Relaxed structures from a DFT study of the reaction SiH3* → SiH2* + H* (further dissociation; following SiH3(NiPr2) → SiH3* + NiPr2*; the grafted Si is bonded to one O of the surface) on bare monoclinic HfO2(-111)

They can include metastable forms, forms that only their symmetry keeps from distorting, and reference structures, such as a clean host or a free molecule. Many lattices were held, and may come from another functional. Learned potentials proposed many of the starting structures, and made any amorphous part.

A slab (6 C, 17 H, 36 Hf, 1 N, 72 O and 1 Si atoms), relaxed in r2SCAN+rVV10 with the first 36 atoms held:
133
Lattice="11.8704 0 0 -4.9449 11.0328 0 0 0 25" pbc="T T F"
O 7.925 3.174 6
O 2.319 6.852 6
O -3.286 10.529 6
O 10.59 0.415 6.448
O 4.985 4.093 6.448
O -0.62 7.771 6.448
O 4.385 0.5 6.553
O -1.22 4.177 6.553
O 5.045 7.855 6.553
O 8.164 0.628 6.949
Hf 9.442 2.306 6.904
O 2.559 4.306 6.949
Hf 3.837 5.984 6.904
O -3.046 7.983 6.949
Hf -1.768 9.662 6.904
O 1.771 1.988 7.136
O 8.036 5.665 7.136
O 2.431 9.343 7.136
Hf 3.791 2.556 7.16
Hf -1.815 6.234 7.16
Hf 4.451 9.911 7.16
Hf 6.25 0.095 7.445
Hf 0.579 0.316 7.425
Hf 0.645 3.773 7.445
Hf 6.844 3.994 7.425
Hf 6.91 7.45 7.445
Hf 1.239 7.671 7.425
O 5.826 2.099 7.943
O 0.221 5.776 7.943
O 6.486 9.454 7.943
O -0.571 2.208 8.154
O 5.695 5.886 8.154
O 0.089 9.564 8.154
O 8.513 3.061 8.492
O 2.908 6.738 8.492
O -2.697 10.416 8.492
O 3.739 2.894 9.128
O -1.883 6.579 9.139
O 4.396 10.233 9.133
O 6.633 0.169 9.499
O 1.025 3.861 9.5
O 7.304 7.534 9.509
O 0.222 0.252 9.733
O 6.502 3.951 9.734
O 0.9 7.632 9.722
Hf 5.486 2.029 10.028
Hf 6.165 9.361 10.032
Hf -0.158 5.729 10.075
O 4.221 0.434 10.228
O -1.4 4.099 10.192
O 4.875 7.786 10.197
Hf -0.281 2.248 10.255
Hf 5.996 5.936 10.273
Hf 0.359 9.594 10.275
Hf 8.535 3.533 10.497
Hf 2.938 7.193 10.471
Hf -2.687 10.89 10.478
O 9.638 1.665 10.558
O 4.043 5.358 10.565
O -1.576 9.052 10.564
Hf 8.381 0.088 10.728
Hf 2.756 3.767 10.73
Hf -2.768 7.404 10.837
O 1.76 1.848 11.016
O 8.023 5.52 11.091
O 2.418 9.184 11.062
O 7.207 1.901 11.273
O 1.63 5.613 11.273
O -3.982 9.261 11.308
O 4.511 2.911 11.628
O 5.166 10.225 11.642
O -1.082 6.575 11.655
O -0.262 2.714 12.252
O 6.002 6.418 12.287
O 0.383 9.99 12.331
O 8.786 3.515 12.588
O 3.211 7.276 12.611
O -2.396 10.969 12.578
O 2.418 3.692 12.822
O 3.067 11.019 12.829
O -3.129 7.373 12.976
Hf 2.136 9.058 13.21
Hf 1.374 1.82 13.321
Hf 7.59 1.985 13.339
Hf 7.683 5.441 13.337
Hf 1.971 5.696 13.331
Hf -3.622 9.378 13.355
O 0.208 0.129 13.599
Hf 4.45 3.238 13.59
Hf 5.123 10.588 13.602
O 5.632 1.451 13.748
O 6.474 3.77 13.664
O 0.068 5.137 13.749
O 0.915 7.502 13.721
Hf -1.225 3.469 13.829
Hf -0.682 10.878 13.769
Hf 5.089 7.139 13.886
O 6.341 8.848 13.899
Hf -1.121 6.873 14.029
O 9.519 1.582 14.159
O 3.874 5.291 14.188
O 3.239 1.696 14.306
O 9.473 5.197 14.301
O 3.889 9.051 14.331
O -1.79 9.208 14.321
O 0.312 2.622 14.759
O 6.593 6.268 14.784
O 1.083 10.083 14.855
H 7.505 1.084 15.537
H -2.9 7.255 15.741
H 1.792 5.814 15.878
N -0.874 6.884 16.054
Si 1.696 11.002 16.06
H 0.587 4.597 16.366
H 1.582 8.142 16.439
C -2.218 7.107 16.605
C 1.106 5.501 16.684
H 5.523 0.62 16.789
H 9.192 4.993 16.755
H -1.958 9.239 16.907
H 2.573 10.253 16.981
C 0.165 6.647 17.051
C 1.006 7.892 17.333
C 9.083 5.899 17.353
H 1.759 5.259 17.528
C -2.337 8.374 17.454
H 8.018 6.048 17.552
H 0.379 8.75 17.584
H -3.382 8.556 17.726
H -0.322 6.351 17.991
H 1.708 7.721 18.157
H -2.283 5.752 18.313
H -1.769 8.27 18.384

A slab (6 C, 17 H, 36 Hf, 1 N, 72 O and 1 Si atoms), relaxed in r2SCAN+rVV10 with the first 36 atoms held:
133
Lattice="11.8704 0 0 -4.9449 11.0328 0 0 0 25" pbc="T T F"
O 7.924 3.174 6
O 2.319 6.852 6
O -3.286 10.529 6
O 10.59 0.416 6.448
O 4.985 4.093 6.448
O -0.62 7.771 6.448
O 4.385 0.5 6.553
O -1.22 4.177 6.553
O 5.045 7.855 6.553
O 8.164 0.628 6.949
Hf 9.442 2.306 6.904
O 2.559 4.306 6.949
Hf 3.837 5.984 6.904
O -3.046 7.983 6.949
Hf -1.768 9.662 6.904
O 1.771 1.988 7.136
O 8.036 5.665 7.136
O 2.431 9.343 7.136
Hf 3.79 2.556 7.16
Hf -1.815 6.234 7.16
Hf 4.451 9.911 7.16
Hf 6.25 0.095 7.445
Hf 0.579 0.316 7.425
Hf 0.645 3.773 7.445
Hf 6.844 3.994 7.425
Hf 6.91 7.45 7.445
Hf 1.239 7.671 7.425
O 5.826 2.098 7.943
O 0.221 5.776 7.943
O 6.486 9.454 7.943
O -0.571 2.208 8.154
O 5.695 5.886 8.154
O 0.09 9.564 8.154
O 8.513 3.06 8.492
O 2.908 6.738 8.492
O -2.697 10.416 8.492
O 3.743 2.904 9.129
O -1.878 6.589 9.137
O 4.399 10.24 9.133
O 6.636 0.174 9.498
O 1.028 3.863 9.499
O 7.306 7.536 9.509
O 0.221 0.254 9.734
O 6.501 3.951 9.735
O 0.897 7.632 9.726
Hf 5.487 2.03 10.027
Hf 6.163 9.363 10.032
Hf -0.156 5.727 10.073
O 4.215 0.437 10.199
O -1.402 4.098 10.168
O 4.872 7.787 10.183
Hf -0.283 2.253 10.256
Hf 5.997 5.939 10.274
Hf 0.36 9.599 10.271
Hf 8.537 3.54 10.497
Hf 2.938 7.194 10.472
Hf -2.686 10.894 10.478
O 9.64 1.668 10.57
O 4.048 5.356 10.58
O -1.568 9.052 10.588
Hf 8.383 0.09 10.727
Hf 2.758 3.766 10.731
Hf -2.769 7.404 10.833
O 1.756 1.852 11.013
O 8.022 5.523 11.085
O 2.42 9.186 11.053
O 7.209 1.906 11.274
O 1.631 5.612 11.269
O -3.981 9.265 11.304
O 4.508 2.882 11.64
O 5.161 10.217 11.646
O -1.103 6.536 11.659
O -0.256 2.754 12.251
O 6.017 6.455 12.281
O 0.413 10.08 12.308
O 8.808 3.529 12.585
O 3.227 7.284 12.611
O -2.391 10.985 12.577
O 2.419 3.701 12.821
O 3.074 11.029 12.827
O -3.129 7.384 12.972
Hf 2.136 9.07 13.195
Hf 1.38 1.827 13.308
Hf 7.598 1.998 13.326
Hf 7.693 5.458 13.337
Hf 1.975 5.706 13.322
Hf -3.62 9.392 13.343
O 0.2 0.14 13.565
Hf 4.461 3.253 13.598
O 6.476 3.791 13.609
O 0.877 7.519 13.572
Hf 5.117 10.596 13.607
Hf -1.218 3.482 13.845
O 0.096 5.149 13.827
Hf -0.663 10.896 13.772
O 5.682 1.469 13.872
Hf 5.095 7.153 13.883
O 6.346 8.864 13.915
Hf -1.119 6.895 14.011
O 9.492 1.597 14.185
O 3.885 5.289 14.176
O 3.251 1.704 14.289
O 9.476 5.213 14.314
O 3.885 9.056 14.33
O -1.768 9.21 14.276
O 0.312 2.601 14.754
O 6.592 6.269 14.782
O 1.041 9.994 14.845
H 7.601 0.717 15.845
H 1.915 6.007 15.797
H -2.798 7.532 15.758
N -0.834 6.916 16.035
H 1.679 7.751 16.134
Si 1.576 10.777 16.184
H 0.32 4.351 16.406
C 1.585 6.746 16.545
C -2.116 7.341 16.613
H 5.379 0.504 16.76
H -1.505 9.414 16.758
H 8.918 5.358 16.907
C 0.157 6.44 16.992
H 2.107 9.833 17.192
C 0.073 4.937 17.296
H 2.286 6.627 17.376
C -2.001 8.664 17.376
C 9.02 6.296 17.455
H -0.915 4.637 17.641
H 8.015 6.658 17.69
H -2.989 9.038 17.663
H 0.009 6.985 17.939
H 0.795 4.669 18.075
H -1.423 8.531 18.296
H -2.327 6.111 18.398

A slab (6 C, 17 H, 36 Hf, 1 N, 72 O and 1 Si atoms), relaxed in r2SCAN+rVV10 with the first 36 atoms held:
133
Lattice="11.8704 0 0 -4.9449 11.0328 0 0 0 25" pbc="T T F"
O 7.924 3.174 6
O 2.319 6.852 6
O -3.286 10.529 6
O 10.59 0.416 6.448
O 4.985 4.093 6.448
O -0.62 7.771 6.448
O 4.385 0.5 6.553
O -1.22 4.177 6.553
O 5.045 7.855 6.553
O 8.164 0.628 6.949
Hf 9.442 2.306 6.904
O 2.559 4.306 6.949
Hf 3.837 5.984 6.904
O -3.046 7.983 6.949
Hf -1.768 9.662 6.904
O 1.771 1.988 7.136
O 8.036 5.665 7.136
O 2.431 9.343 7.136
Hf 3.79 2.556 7.16
Hf -1.815 6.234 7.16
Hf 4.451 9.911 7.16
Hf 6.25 0.095 7.445
Hf 0.579 0.316 7.425
Hf 0.645 3.773 7.445
Hf 6.844 3.994 7.425
Hf 6.91 7.45 7.445
Hf 1.239 7.671 7.425
O 5.826 2.098 7.943
O 0.221 5.776 7.943
O 6.486 9.454 7.943
O -0.571 2.208 8.154
O 5.695 5.886 8.154
O 0.09 9.564 8.154
O 8.513 3.06 8.492
O 2.908 6.738 8.492
O -2.697 10.416 8.492
O 3.743 2.902 9.129
O -1.879 6.588 9.137
O 4.399 10.241 9.133
O 6.636 0.174 9.498
O 1.028 3.863 9.498
O 7.306 7.536 9.508
O 0.221 0.254 9.734
O 6.501 3.951 9.735
O 0.898 7.633 9.725
Hf 5.487 2.03 10.027
Hf 6.164 9.363 10.032
Hf -0.156 5.726 10.072
O 4.216 0.437 10.201
O -1.403 4.098 10.168
O 4.872 7.787 10.184
Hf -0.283 2.253 10.256
Hf 5.997 5.939 10.274
Hf 0.36 9.599 10.271
Hf 8.537 3.54 10.498
Hf 2.938 7.195 10.471
Hf -2.686 10.894 10.477
O 9.641 1.668 10.57
O 4.047 5.357 10.576
O -1.569 9.051 10.585
Hf 8.383 0.09 10.728
Hf 2.758 3.766 10.73
Hf -2.769 7.403 10.833
O 1.757 1.851 11.012
O 8.021 5.523 11.085
O 2.42 9.186 11.054
O 7.209 1.905 11.275
O 1.63 5.612 11.27
O -3.981 9.264 11.303
O 4.509 2.887 11.639
O 5.161 10.218 11.645
O -1.101 6.537 11.657
O -0.255 2.756 12.25
O 6.013 6.448 12.281
O 0.41 10.071 12.31
O 8.804 3.529 12.586
O 3.224 7.283 12.611
O -2.392 10.983 12.576
O 2.42 3.701 12.819
O 3.073 11.028 12.829
O -3.13 7.382 12.97
Hf 2.136 9.068 13.197
Hf 1.38 1.826 13.308
Hf 7.598 1.996 13.328
Hf 7.692 5.455 13.337
Hf 1.974 5.705 13.321
Hf -3.62 9.389 13.343
O 0.202 0.138 13.566
Hf 4.459 3.252 13.598
O 6.476 3.788 13.618
O 0.879 7.52 13.589
Hf 5.118 10.595 13.606
Hf -1.218 3.482 13.843
O 0.096 5.15 13.83
Hf -0.665 10.894 13.77
O 5.675 1.467 13.855
Hf 5.093 7.151 13.883
O 6.346 8.862 13.912
Hf -1.121 6.896 14.016
O 9.501 1.597 14.177
O 3.88 5.29 14.18
O 3.249 1.703 14.29
O 9.476 5.212 14.31
O 3.886 9.056 14.33
O -1.768 9.206 14.275
O 0.313 2.6 14.752
O 6.592 6.27 14.782
O 1.045 10.009 14.849
H -2.828 7.508 15.737
H 7.6 0.781 15.775
H 1.913 6.096 15.833
N -0.859 6.912 16.04
H 1.627 7.815 16.227
Si 1.607 10.818 16.159
H 0.362 4.369 16.394
C 1.55 6.795 16.604
C -2.155 7.318 16.6
H 5.421 0.531 16.772
H -1.569 9.397 16.772
H 8.89 5.325 16.867
C 0.122 6.442 17.011
H 2.208 9.897 17.149
C 0.065 4.932 17.284
C 8.982 6.259 17.424
H 2.236 6.666 17.446
C -2.068 8.636 17.374
H -0.929 4.601 17.583
H -3.065 8.998 17.647
H 7.973 6.611 17.656
H -0.065 6.963 17.963
H 0.762 4.665 18.087
H -1.505 8.501 18.303
H -2.371 6.067 18.368

A slab (6 C, 17 H, 36 Hf, 1 N, 72 O and 1 Si atoms), relaxed in r2SCAN+rVV10 with the first 36 atoms held:
133
Lattice="11.8704 0 0 -4.9449 11.0328 0 0 0 25" pbc="T T F"
O 7.924 3.174 6
O 2.319 6.852 6
O -3.286 10.529 6
O 10.59 0.416 6.448
O 4.985 4.093 6.448
O -0.62 7.771 6.448
O 4.385 0.5 6.553
O -1.22 4.177 6.553
O 5.045 7.855 6.553
O 8.164 0.628 6.949
Hf 9.442 2.306 6.904
O 2.559 4.306 6.949
Hf 3.837 5.984 6.904
O -3.046 7.983 6.949
Hf -1.768 9.662 6.904
O 1.771 1.988 7.136
O 8.036 5.665 7.136
O 2.431 9.343 7.136
Hf 3.79 2.556 7.16
Hf -1.815 6.234 7.16
Hf 4.451 9.911 7.16
Hf 6.25 0.095 7.445
Hf 0.579 0.316 7.425
Hf 0.645 3.773 7.445
Hf 6.844 3.994 7.425
Hf 6.91 7.45 7.445
Hf 1.239 7.671 7.425
O 5.826 2.098 7.943
O 0.221 5.776 7.943
O 6.486 9.454 7.943
O -0.571 2.208 8.154
O 5.695 5.886 8.154
O 0.09 9.564 8.154
O 8.513 3.06 8.492
O 2.908 6.738 8.492
O -2.697 10.416 8.492
O 3.754 2.921 9.125
O -1.873 6.6 9.134
O 4.39 10.256 9.136
O 6.639 0.169 9.5
O 1.035 3.868 9.497
O 7.306 7.535 9.504
O 0.222 0.26 9.732
O 6.494 3.955 9.732
O 0.907 7.646 9.723
Hf 5.507 2.029 10.039
Hf 6.151 9.369 10.022
Hf -0.157 5.726 10.069
O 4.211 0.435 10.163
O -1.401 4.101 10.15
O 4.867 7.786 10.161
Hf -0.285 2.266 10.264
Hf 6.004 5.94 10.279
Hf 0.36 9.608 10.264
Hf 8.527 3.533 10.492
Hf 2.942 7.209 10.472
Hf -2.686 10.901 10.459
O 9.657 1.669 10.581
O 4.059 5.356 10.621
O -1.562 9.058 10.613
Hf 2.764 3.762 10.715
Hf 8.371 0.117 10.754
Hf -2.773 7.399 10.827
O 1.76 1.855 11.008
O 8.028 5.518 11.078
O 2.415 9.202 11.083
O 7.228 1.919 11.264
O 1.632 5.627 11.261
O -3.99 9.262 11.285
O 4.464 2.8 11.65
O 5.15 10.204 11.642
O -1.093 6.546 11.653
O -0.207 2.814 12.258
O 6.059 6.531 12.267
O 0.44 10.181 12.306
O 8.907 3.561 12.566
O 3.244 7.302 12.612
O -2.404 10.972 12.552
O 2.441 3.733 12.815
O 8.022 0.038 12.882
O -3.136 7.382 12.959
O 6.4 3.801 13.249
Hf 2.167 9.105 13.216
Hf 1.396 1.844 13.285
Hf 7.705 5.426 13.34
Hf 1.975 5.738 13.299
Hf -3.641 9.374 13.31
Hf 7.788 2.106 13.433
O 0.235 0.139 13.531
Hf 4.454 3.36 13.573
O 0.888 7.576 13.563
Hf 5.152 10.59 13.592
Hf -0.74 10.832 13.731
Hf -1.186 3.508 13.882
O 0.137 5.185 13.857
Hf 5.116 7.166 13.87
O 9.727 1.547 14.036
Hf -1.11 6.917 13.996
O 6.378 8.856 13.959
O 3.363 1.693 14.198
O 3.886 5.302 14.17
O -2.338 5.277 14.26
O 3.909 9.047 14.327
O -1.772 9.209 14.251
O 5.888 1.524 14.36
O 0.395 2.629 14.753
O 6.57 6.198 14.772
O 1.019 10.094 14.896
H 8.097 3.145 15.015
Si 6.41 0.486 15.556
H 7.882 0.64 15.663
H -2.842 7.494 15.696
H 1.951 6.435 15.814
N -0.855 6.973 16.021
H 0.532 4.511 16.352
H 1.543 8.081 16.354
C 1.538 7.029 16.646
C -2.173 7.322 16.566
H 5.728 0.757 16.838
H 8.941 5.295 16.794
H -1.647 9.416 16.783
C 0.135 6.55 17.006
C 0.173 5.034 17.243
C 8.999 6.222 17.367
C -2.151 8.635 17.356
H -0.809 4.634 17.496
H 2.227 6.874 17.481
H 7.977 6.532 17.604
H -3.167 8.965 17.595
H -0.112 7.031 17.966
H 0.856 4.794 18.066
H -2.348 6.035 18.31
H -1.619 8.507 18.303

A slab (6 C, 17 H, 36 Hf, 1 N, 72 O and 1 Si atoms), relaxed in r2SCAN+rVV10 with the first 36 atoms held:
133
Lattice="11.8704 0 0 -4.9449 11.0328 0 0 0 25" pbc="T T F"
O 7.924 3.174 6
O 2.319 6.852 6
O -3.286 10.529 6
O 10.59 0.416 6.448
O 4.985 4.093 6.448
O -0.62 7.771 6.448
O 4.385 0.5 6.553
O -1.22 4.177 6.553
O 5.045 7.855 6.553
O 8.164 0.628 6.949
Hf 9.442 2.306 6.904
O 2.559 4.306 6.949
Hf 3.837 5.984 6.904
O -3.046 7.983 6.949
Hf -1.768 9.662 6.904
O 1.771 1.988 7.136
O 8.036 5.665 7.136
O 2.431 9.343 7.136
Hf 3.79 2.556 7.16
Hf -1.815 6.234 7.16
Hf 4.451 9.911 7.16
Hf 6.25 0.095 7.445
Hf 0.579 0.316 7.425
Hf 0.645 3.773 7.445
Hf 6.844 3.994 7.425
Hf 6.91 7.45 7.445
Hf 1.239 7.671 7.425
O 5.826 2.098 7.943
O 0.221 5.776 7.943
O 6.486 9.454 7.943
O -0.571 2.208 8.154
O 5.695 5.886 8.154
O 0.09 9.564 8.154
O 8.513 3.06 8.492
O 2.908 6.738 8.492
O -2.697 10.416 8.492
O 3.755 2.922 9.125
O -1.873 6.6 9.135
O 4.391 10.256 9.136
O 6.64 0.17 9.501
O 1.036 3.868 9.497
O 7.306 7.536 9.504
O 0.222 0.261 9.732
O 6.494 3.955 9.731
O 0.907 7.646 9.723
Hf 5.507 2.03 10.039
Hf 6.151 9.368 10.021
O -1.4 4.101 10.149
Hf -0.157 5.727 10.069
O 4.211 0.435 10.159
O 4.868 7.786 10.161
Hf -0.285 2.266 10.264
Hf 6.005 5.94 10.28
Hf 0.359 9.608 10.263
Hf 8.527 3.536 10.491
Hf 2.943 7.209 10.472
Hf -2.686 10.902 10.459
O 9.656 1.67 10.58
O 4.059 5.356 10.622
O -1.562 9.059 10.614
Hf 2.764 3.762 10.715
Hf 8.372 0.117 10.753
Hf -2.773 7.398 10.829
O 1.759 1.856 11.009
O 8.028 5.52 11.076
O 2.416 9.202 11.082
O 7.228 1.921 11.267
O 1.633 5.628 11.261
O -3.99 9.263 11.285
O 4.463 2.797 11.649
O 5.151 10.205 11.641
O -1.092 6.547 11.653
O -0.207 2.812 12.26
O 6.061 6.533 12.268
O 0.44 10.184 12.304
O 8.911 3.564 12.56
O 3.248 7.304 12.611
O -2.405 10.973 12.551
O 2.441 3.733 12.816
O 8.024 0.04 12.882
O -3.135 7.383 12.959
O 6.398 3.804 13.239
Hf 2.17 9.109 13.214
Hf 1.396 1.846 13.286
Hf 7.709 5.426 13.345
Hf 1.977 5.739 13.298
Hf -3.641 9.375 13.309
Hf 7.788 2.111 13.427
O 0.236 0.14 13.536
Hf 4.455 3.363 13.573
O 0.89 7.578 13.555
Hf 5.153 10.591 13.592
Hf -0.74 10.831 13.73
Hf -1.187 3.508 13.883
O 0.141 5.186 13.859
Hf 5.118 7.167 13.869
O 9.725 1.547 14.037
Hf -1.103 6.92 13.997
O 6.38 8.856 13.958
O 3.368 1.692 14.197
O 3.888 5.303 14.17
O -1.772 9.21 14.25
O -2.331 5.283 14.26
O 3.91 9.049 14.327
O 5.901 1.532 14.372
O 0.395 2.631 14.754
O 6.57 6.196 14.773
O 1.022 10.097 14.887
H 8.111 3.174 14.992
Si 6.403 0.484 15.567
H 7.873 0.63 15.71
H -2.819 7.502 15.718
H 1.988 6.482 15.801
N -0.827 6.987 16.022
H 0.587 4.543 16.346
H 1.568 8.123 16.343
C 1.573 7.072 16.635
C -2.139 7.339 16.581
H 5.69 0.734 16.836
H 8.977 5.315 16.824
H -1.616 9.435 16.774
C 0.175 6.579 17.001
C 0.231 5.064 17.239
C 9.047 6.242 17.397
C -2.11 8.658 17.36
H -0.747 4.656 17.497
H 2.266 6.921 17.468
H -3.123 8.988 17.61
H 8.031 6.552 17.655
H -0.071 7.058 17.961
H 0.92 4.829 18.059
H -2.283 6.052 18.329
H -1.565 8.541 18.301

A slab (6 C, 17 H, 36 Hf, 1 N, 72 O and 1 Si atoms), relaxed in r2SCAN+rVV10 with the first 36 atoms held:
133
Lattice="11.8704 0 0 -4.9449 11.0328 0 0 0 25" pbc="T T F"
O 7.924 3.174 6
O 2.319 6.852 6
O -3.286 10.529 6
O 10.59 0.416 6.448
O 4.985 4.093 6.448
O -0.62 7.771 6.448
O 4.385 0.5 6.553
O -1.22 4.177 6.553
O 5.045 7.855 6.553
O 8.164 0.628 6.949
Hf 9.442 2.306 6.904
O 2.559 4.306 6.949
Hf 3.837 5.984 6.904
O -3.046 7.983 6.949
Hf -1.768 9.662 6.904
O 1.771 1.988 7.136
O 8.036 5.665 7.136
O 2.431 9.343 7.136
Hf 3.79 2.556 7.16
Hf -1.815 6.234 7.16
Hf 4.451 9.911 7.16
Hf 6.25 0.095 7.445
Hf 0.579 0.316 7.425
Hf 0.645 3.773 7.445
Hf 6.844 3.994 7.425
Hf 6.91 7.45 7.445
Hf 1.239 7.671 7.425
O 5.826 2.098 7.943
O 0.221 5.776 7.943
O 6.486 9.454 7.943
O -0.571 2.208 8.154
O 5.695 5.886 8.154
O 0.09 9.564 8.154
O 8.513 3.06 8.492
O 2.908 6.738 8.492
O -2.697 10.416 8.492
O 3.743 2.929 9.127
O -1.874 6.588 9.137
O 4.403 10.262 9.129
O 6.637 0.174 9.498
O 1.044 3.859 9.508
O 7.306 7.529 9.501
O 0.233 0.263 9.738
O 6.505 3.96 9.728
O 0.899 7.641 9.727
Hf 6.157 9.364 10.023
Hf 5.468 2.056 10.07
Hf -0.145 5.716 10.07
O 4.202 0.428 10.158
O -1.397 4.097 10.159
O 4.863 7.8 10.155
Hf -0.263 2.266 10.257
Hf 5.995 5.941 10.268
Hf 0.36 9.616 10.253
Hf 8.537 3.539 10.489
Hf 2.935 7.214 10.464
Hf -2.68 10.891 10.465
O 9.661 1.677 10.593
O 4.049 5.384 10.605
O -1.562 9.05 10.617
Hf 8.38 0.111 10.714
Hf 2.821 3.751 10.777
Hf -2.765 7.387 10.826
O 1.784 1.848 11.038
O 8.012 5.517 11.087
O 2.402 9.22 11.059
O 7.227 1.918 11.275
O 1.631 5.622 11.275
O -4 9.237 11.286
O 5.158 10.211 11.645
O 4.495 2.848 11.652
O -1.107 6.518 11.66
O -0.18 2.789 12.255
O 6.014 6.509 12.263
O 0.432 10.199 12.298
O 8.895 3.568 12.586
O 3.203 7.347 12.589
O -2.443 10.924 12.564
O 8.04 0.043 12.831
O 2.443 3.757 12.907
O -3.158 7.356 12.967
Hf 2.138 9.124 13.197
Hf 1.47 1.829 13.273
Hf 7.757 2.042 13.344
Hf 7.678 5.446 13.32
Hf 1.932 5.788 13.302
Hf -3.684 9.364 13.307
O 6.434 3.735 13.432
O 0.215 0.162 13.53
O 0.837 7.598 13.571
Hf 5.138 10.625 13.598
Hf 4.43 3.543 13.841
Hf -0.764 10.739 13.761
Hf -1.131 3.5 13.858
O 0.098 5.196 13.875
Hf 5.079 7.206 13.862
Hf -1.166 6.888 14.041
O 6.339 8.893 13.969
O 3.543 1.619 14.083
O 9.622 1.615 14.154
O 3.806 5.482 14.21
O 9.463 5.205 14.329
O -1.837 9.148 14.269
O 3.883 9.089 14.305
O 0.427 2.609 14.732
O 6.543 6.233 14.744
O 0.999 10.131 14.83
O 6.701 1.55 14.964
H 4.586 3.347 15.667
H -2.887 7.451 15.743
Si 6.532 0.234 15.887
H 1.944 6.529 15.852
N -0.886 6.962 16.053
H 0.583 4.548 16.361
H 1.476 8.151 16.406
H 2.874 10.811 16.461
C -2.203 7.308 16.608
C 1.507 7.097 16.687
H -1.707 9.416 16.782
H 5.506 0.441 16.934
H 8.944 5.279 16.879
C 0.12 6.566 17.037
C 0.206 5.051 17.256
C 9 6.213 17.44
C -2.187 8.634 17.373
H -0.766 4.622 17.504
H 2.197 6.958 17.524
H -3.203 8.952 17.626
H 7.98 6.512 17.696
H -0.151 7.028 17.998
H 0.895 4.821 18.075
H -1.636 8.532 18.313
H -2.324 6.041 18.372

A slab (6 C, 17 H, 36 Hf, 1 N, 72 O and 1 Si atoms), relaxed in r2SCAN+rVV10 with the first 36 atoms held:
133
Lattice="11.8704 0 0 -4.9449 11.0328 0 0 0 25" pbc="T T F"
O 7.924 3.174 6
O 2.319 6.852 6
O -3.286 10.529 6
O 10.59 0.416 6.448
O 4.985 4.093 6.448
O -0.62 7.771 6.448
O 4.385 0.5 6.553
O -1.22 4.177 6.553
O 5.045 7.855 6.553
O 8.164 0.628 6.949
Hf 9.442 2.306 6.904
O 2.559 4.306 6.949
Hf 3.837 5.984 6.904
O -3.046 7.983 6.949
Hf -1.768 9.662 6.904
O 1.771 1.988 7.136
O 8.036 5.665 7.136
O 2.431 9.343 7.136
Hf 3.79 2.556 7.16
Hf -1.815 6.234 7.16
Hf 4.451 9.911 7.16
Hf 6.25 0.095 7.445
Hf 0.579 0.316 7.425
Hf 0.645 3.773 7.445
Hf 6.844 3.994 7.425
Hf 6.91 7.45 7.445
Hf 1.239 7.671 7.425
O 5.826 2.098 7.943
O 0.221 5.776 7.943
O 6.486 9.454 7.943
O -0.571 2.208 8.154
O 5.695 5.886 8.154
O 0.09 9.564 8.154
O 8.513 3.06 8.492
O 2.908 6.738 8.492
O -2.697 10.416 8.492
O 3.747 2.931 9.116
O -1.871 6.594 9.139
O 4.391 10.234 9.132
O 6.627 0.16 9.491
O 1.034 3.882 9.506
O 7.308 7.534 9.509
O 0.223 0.25 9.739
O 6.491 3.953 9.725
O 0.899 7.632 9.711
Hf 5.499 2.02 10.028
Hf 6.156 9.371 10.031
Hf -0.16 5.731 10.076
O 4.206 0.425 10.172
O -1.396 4.097 10.163
O 4.88 7.778 10.191
Hf 0.341 9.598 10.246
Hf -0.28 2.265 10.262
Hf 6.016 5.923 10.267
Hf 8.53 3.516 10.496
Hf 2.957 7.205 10.465
Hf -2.689 10.892 10.482
O 9.661 1.662 10.553
O 4.064 5.37 10.643
O -1.58 9.047 10.583
Hf 8.371 0.127 10.728
Hf 2.759 3.764 10.722
Hf -2.777 7.401 10.838
O 1.755 1.851 11.007
O 2.391 9.186 11.035
O 8.056 5.506 11.06
O 7.222 1.913 11.229
O 1.659 5.666 11.288
O -3.998 9.255 11.326
O 4.423 2.79 11.598
O 5.145 10.219 11.636
O -1.099 6.543 11.663
O -0.232 2.782 12.257
O 6.111 6.468 12.266
O 0.38 10.084 12.312
O 8.866 3.514 12.571
O -2.402 10.957 12.584
O 3.308 7.441 12.746
O 8.009 0.013 12.812
O 2.425 3.716 12.818
O -3.144 7.376 12.979
Hf 2.057 9.121 13.123
O 6.382 3.833 13.168
Hf 1.388 1.828 13.3
Hf 7.784 5.344 13.298
Hf 1.992 5.732 13.327
Hf -3.646 9.372 13.361
Hf 7.615 2.069 13.451
Hf 4.469 3.243 13.533
O 0.873 7.545 13.529
O 0.201 0.109 13.552
Hf 5.126 10.645 13.584
Hf -0.674 10.918 13.812
O 5.675 1.509 13.88
Hf -1.214 3.46 13.873
O 0.164 5.159 13.865
Hf 5.217 6.974 13.882
Hf -1.103 6.907 14.002
O 6.183 8.841 13.984
O 9.661 1.533 14.071
O 3.913 5.276 14.164
O 3.243 1.681 14.283
O -2.296 5.241 14.253
O -1.794 9.225 14.291
O 0.347 2.585 14.759
O 6.68 6.109 14.787
O 3.561 9.519 14.778
O 1.053 10.033 14.872
H 7.971 3.16 14.985
H 7.69 0.758 15.688
H -2.8 7.515 15.724
Si 2.431 10.332 15.702
H 1.911 6.022 15.813
N -0.835 6.92 16.031
H 1.64 7.758 16.16
H 0.352 4.349 16.394
C 1.569 6.75 16.567
C -2.137 7.31 16.59
H 8.896 5.313 16.807
H -1.542 9.382 16.808
C 0.139 6.429 16.996
H 2.4 9.833 17.09
C 0.059 4.922 17.279
C 8.989 6.235 17.384
H 2.269 6.641 17.4
C -2.057 8.615 17.389
H -0.941 4.609 17.576
H 7.978 6.587 17.61
H -3.056 8.976 17.652
H -0.023 6.96 17.948
H 0.748 4.651 18.087
H -2.38 6.026 18.333
H -1.511 8.463 18.324
